compound & symmetry & expt. & theory & remark & result \\
\hline
cerium monosulfide & Fm$\bar{3}$m & density = 5.88 g/cm³ (293 K), cohesive energy = 288.83 kcal/mol & DFT-r2SCAN & - & mass density 5.84 g/cm3; energy above the convex hull of competing phases -246 meV/atom; cohesive energy of the solid 5.81 eV/atom; DOS at the Fermi level 0.85 per eV per atom \\
Si:B ([B] = 10^18 cm⁻³) grown at 1100 °C & - & - & VASP (PBEsol) & in holes, at the solubility limit & log₁₀ of the upper limit on doping in cm⁻³ 20.08 \\
SrAl$_2$ & Imma & density = 3.12 g/cm³ (orthorhombic) & DFT-r2SCAN & - & mass density 3.12 g/cm3; energy above the convex hull of competing phases -9 meV/atom; cohesive energy of the solid 3.29 eV/atom; DOS at the Fermi level 0.17 per eV per atom \\
(10$\bar{1}$3)-oriented Au$_5$Ga surface & P6$_3$/mcm & - & DFT-r2SCAN & - & γ$_{surf}$ 0.77 J m⁻² \\